First-principles data

Crystal & Method & Remark & Thermochemical threshold at 0 K [eV] \\
\hline
gas-phase dissociative ionization e⁻ + ZnMe(SiH3) → Zn(SiH3) + CH3⁺ + 2 e⁻ & r2SCAN-D4//ωB97X-D3(BJ) & not checked against measurements & 12.97 \\
gas-phase dissociative ionization e⁻ + GeMe(OH)2 → Ge(OH)2⁺ + CH3 + 2 e⁻ & CCSD(T)//ωB97X-D3(BJ) & not checked against measurements & 10.75 \\
gas-phase dissociative ionization e⁻ + PH2(NEtMe) → PH(NEtMe)⁺ + H + 2 e⁻ & ωB97M-V//ωB97X-D3(BJ) & not checked against measurements & 9.66 \\
the gas-phase dissociative electron attachment e⁻ + SnCl4(PMe3) → SnCl4⁻ + PMe3 & ωB97M-V//ωB97X-D3(BJ) & not checked against measurements & -1.57 \\